DFT results

Q: What does DFT-PBEsol give for NbZrO4 (No. 166) (-2.25% strain applied along the [11-20] axis)?
A: The density of states within about 0.2 eV of the Fermi level is 0.903 states/eV per atom, the energy relative to the unstrained cell is 2.477 meV/atom and the uniaxial stress, positive in tension is -3.133 GPa.

Q: What does DFT (LDA) give for SnTe (tin(II) telluride) (No. 62)?
A: The density of states within about 0.2 eV of the Fermi level is 0.025 states/eV per atom.

Q: What does DFT-PBEsol give for RuCoNi2 (R3m) (on the lattice of FeCoNi2)?
A: The density of states within about 0.2 eV of the Fermi level is 1.292 states/eV per atom, the spin polarisation near the Fermi level is -21.72 % and the largest spin moment on one atom is 1.559 μB.

Task: estimate the BLYP result for Ca2LaNbO6 (P4/mmm).
Answer: density of states within about 0.2 eV of the Fermi level 0.175 states/eV per atom

Task: estimate the DFT (LDA) result for ReMoO6 (P4/mmm) (-1% biaxial strain in the (001) plane).
Answer: density of states within about 0.2 eV of the Fermi level 0.149 states/eV per atom, energy relative to the unstrained cell 6.278 meV/atom and mean in-plane stress, positive in tension -7.677 GPa

Task: estimate the DFT (LDA) result for NbTaO4 (No. 65).
Answer: density of states within about 0.2 eV of the Fermi level 0.469 states/eV per atom

Task: estimate the MS2 result for TaZrSiGe (No. 25) (external pressure of 8 GPa).
Answer: density of states within about 0.2 eV of the Fermi level 0.411 states/eV per atom

Q: What does DFT-PBEsol give for PbCdNa2 (No. 216)?
A: The density of states within about 0.2 eV of the Fermi level is 0.218 states/eV per atom and the mean Fermi velocity is 6.888 10⁵ m/s.

Q: What does r2SCAN+rVV10 give for NiC6 (P6/mmm)?
A: The density of states within about 0.2 eV of the Fermi level is 0.057 states/eV per atom.

Task: estimate the TPSS result for Ga2YLaS6 (No. 123).
Answer: density of states within about 0.2 eV of the Fermi level 0.208 states/eV per atom

Task: estimate the DFT-r2SCAN result for TaZrCSi (No. 160).
Answer: density of states within about 0.2 eV of the Fermi level 0.645 states/eV per atom and mean Fermi velocity 4.026 10⁵ m/s

Q: What does PW91 give for Al2NiTa (No. 119) (+3% strain along the [110] axis, no transverse cell relaxation)?
A: The density of states within about 0.2 eV of the Fermi level is 0.766 states/eV per atom and the mean Fermi velocity is 3.133 10⁵ m/s.

Task: estimate the DFT-PBEsol result for VOTe (No. 65) (lattice fixed to that of TaOTe).
Answer: density of states within about 0.2 eV of the Fermi level 0.859 states/eV per atom, spin polarisation near the Fermi level 77.03 % and largest spin moment on one atom 1.864 μB

Q: What does DFT-PBEsol give for Hf2Ag (I4/mmm) (at 3 GPa)?
A: The density of states within about 0.2 eV of the Fermi level is 0.413 states/eV per atom and the mean Fermi velocity is 4.805 10⁵ m/s.

Task: estimate the RPBE result for an ultrathin sheet of CoFeO4.
Answer: density of states within about 0.2 eV of the Fermi level 0.574 states/eV per atom, spin polarisation near the Fermi level -76.19 % and largest spin moment on one atom 1.891 μB

Q: What does DFT-PBE give for BiCoTe (No. 10) (+2.4% strain applied along the [100] axis)?
A: The density of states within about 0.2 eV of the Fermi level is 0.579 states/eV per atom, the energy relative to the unstrained cell is 3.379 meV/atom and the uniaxial stress, positive in tension is 1.935 GPa.

Task: estimate the DFT-r2SCAN result for Fe6GeSi (No. 123) (biaxially strained by -2% in the (001) plane).
Answer: density of states within about 0.2 eV of the Fermi level 0.470 states/eV per atom, spin polarisation near the Fermi level -2.79 % and largest spin moment on one atom 2.621 μB

Task: estimate the DFT-PBEsol result for Bi3Au (No. 123) (remark: doubtful).
Answer: density of states within about 0.2 eV of the Fermi level 0.413 states/eV per atom, mean Fermi velocity 10.96 10⁵ m/s and energy relative to the Fm-3m structure -3.04 meV/atom

Task: estimate the DFT (LDA) result for a sheet of ZrTe2.
Answer: density of states within about 0.2 eV of the Fermi level 0.352 states/eV per atom

Task: estimate the GFN1-xTB (tight binding) result for GeSi4C (Imm2) (-1% uniaxial strain along [001]).
Answer: density of states within about 0.2 eV of the Fermi level 0.034 states/eV per atom, energy relative to the unstrained cell 0.546 meV/atom and uniaxial stress, positive in tension -1.005 GPa

Q: What does PW91 give for AgCo (No. 187) (-1% strain applied along the [11-20] axis)?
A: The density of states within about 0.2 eV of the Fermi level is 0.977 states/eV per atom, the mean Fermi velocity is 3.442 10⁵ m/s, the spin polarisation near the Fermi level is -69.45 % and the largest spin moment on one atom is 1.831 μB.

Task: estimate the DFT (LDA) result for NiSi2 (nickel disilicide) (No. 225) (-4.5% strain along the [001] axis, no transverse cell relaxation).
Answer: density of states within about 0.2 eV of the Fermi level 0.284 states/eV per atom and mean Fermi velocity 6.370 10⁵ m/s

Q: What does DFT-PBEsol give for LiAuH2O2 (Pm)?
A: The density of states within about 0.2 eV of the Fermi level is 0.095 states/eV per atom.

Task: estimate the DFT-PBEsol result for PtRu2Pd3Si3 (No. 38) (+2% equibiaxial strain in (001), other strain components zero).
Answer: density of states within about 0.2 eV of the Fermi level 0.562 states/eV per atom, energy relative to the unstrained cell 14.53 meV/atom and mean in-plane stress, positive in tension 8.377 GPa

Q: What does DFT-r2SCAN give for Pt3PdGe2Si2 (No. 6)?
A: The density of states within about 0.2 eV of the Fermi level is 0.241 states/eV per atom.

Task: estimate the DFT-r2SCAN result for In3Ag5Cu2 (No. 6) (biaxially strained by +3% in the (001) plane).
Answer: density of states within about 0.2 eV of the Fermi level 0.318 states/eV per atom

Task: estimate the DFT-PBE result for SnIn (No. 67) (-4.5% equibiaxial strain in (100), other strain components zero).
Answer: density of states within about 0.2 eV of the Fermi level 0.483 states/eV per atom, mean Fermi velocity 10.43 10⁵ m/s and mean in-plane stress, positive in tension -4.754 GPa

Q: What does DFT-PBE give for Ir6GeAs (No. 166)?
A: The density of states within about 0.2 eV of the Fermi level is 0.800 states/eV per atom.

Q: What does DFT-PBE give for ZrHfC2 (No. 166)?
A: The density of states within about 0.2 eV of the Fermi level is 0.147 states/eV per atom.

Task: estimate the DFT-PBEsol result for MoTaTi2Si4 (No. 25) (biaxially strained by -0.75% in the (001) plane).
Answer: density of states within about 0.2 eV of the Fermi level 0.445 states/eV per atom, energy relative to the unstrained cell 1.327 meV/atom and mean in-plane stress, positive in tension -2.036 GPa

Q: What does DFT (LDA) give for AgLi3 (No. 225) (biaxially strained by +1.6% in the (001) plane)?
A: The density of states within about 0.2 eV of the Fermi level is 0.375 states/eV per atom and the mean Fermi velocity is 7.434 10⁵ m/s.

Task: estimate the DFT-PBEsol result for IrMo (No. 166) (+4.5% equibiaxial strain in (0001), other strain components zero).
Answer: density of states within about 0.2 eV of the Fermi level 0.880 states/eV per atom, mean Fermi velocity 5.809 10⁵ m/s, energy relative to the unstrained cell 126.8 meV/atom and mean in-plane stress, positive in tension 27.89 GPa